| Formula | Symmetry | System | Functional | Remark | Result |
|---|---|---|---|---|---|
| TaVSi (tantalum vanadium silicide) | P4/nmm | (100) face, thickness t = 15.8 Å | PBEsol | - | work function 4.47 eV |
| Ba2CuO3 (barium copper oxide) | Immm | - | PBEsol+DMFT | - | largest paramagnetic-state d-shell local moment at long times 0.054 Bohr magnetons; largest instantaneous d-shell moment m_inst 0.689 Bohr magnetons |
| La6IrP2Se3 | P-1 | chlorine-on-selenium substitution (ClSe) (site 2 of 2), 1 of 9 replaced | HSE06 | - | DOS within ~0.4 eV of EF 0.451 states/eV per atom |
| InSbTe3 | Pnma | nanosheet, 2-layer-thick film | r2SCAN+D3(BJ) | - | mean nearest-neighbour distance 2.797 angstrom; thickness d from the bottommost to the topmost atom 12.93 angstrom; average layer-to-layer distance 7.288 angstrom |
| Ga3N2P | P3m1 | (11-20) face, thickness t = 10.2 Å | LDA | - | ionization potential 4.89 eV |
| InSiS3 | - | nanosheet | r2SCAN | - | unit-cell edge length a 3.536 angstrom; unit-cell parameter b 11.86 angstrom; thickness d from the bottommost to the topmost atom 8.690 angstrom |
| NiAs-type IrSn | P6_3/mmc | zirconium-on-tin substitution (ZrSn), 6.25% Zr-doped | r2SCAN-L | - | DOS within ~0.4 eV of EF 0.443 states/eV per atom |
| Hf2ZrRhAu2Al3 | Amm2 | (010) surface, 5.8 Å film | r2SCAN+SOC | - | calculated band gap 0.00 eV |
| CoNiSi2 | P21 | (001) surface, 13.3 Å film | vdW-DF2 | - | DOS within ~0.2 eV of EF 0.473 states/eV per atom |
| RhCo2Ni3Al6 | Amm2 | neutral Co-on-Al antisite (next to 6 Al, 4 Co, 2 Ni and 2 Rh), 24-atom cell | BEEF-vdW | - | DOS within ~0.4 eV of EF 0.588 states/eV per atom; spin polarization near EF -20.07 %; total spin magnetic moment of the cell 4.52 Bohr magnetons; largest local magnetic moment (spin contribution) 1.694 Bohr magnetons |
| ZnO2 | Pa-3 | - | HSE06 | - | calculated direct gap Eg,dir 4.583 eV |
| tristrontium diarsenide (Sr3As2) | C2/m | germanium-on-arsenic substitution (GeAs), 1 of 14 replaced | r2SCAN | - | unit-cell edge length a 7.600 angstrom; unit-cell parameter b 14.51 angstrom; lattice parameter c 4.641 angstrom; average distance from the impurity site to the 6 nearest atoms 3.195 angstrom; relative change in mean atomic volume 0.325 % |
| Zr3Zn3N (zirconium zinc nitride) | Fd-3m | aluminum-on-zinc substitution (AlZn) (12-fold site), 1 of 12 replaced | HSE12 | - | DOS within ~0.4 eV of EF 0.445 states/eV per atom |
| Y2InSn2 | P4/mbm | (100) surface, 3.9 Å film | PET-OMat-S (machine-learned potential) | - | surface energy per unit area 0.80 J/m^2 |
| HfIrSb (hafnium iridium antimonide) | P-42m | - | vdW-DF3-opt2 | - | calculated band gap 0.00 eV |
| PdCu5 | Cmmm | (100) surface, 7.3 Å film | EV93 | doubtful | DOS within ~0.2 eV of EF 0.364 states/eV per atom |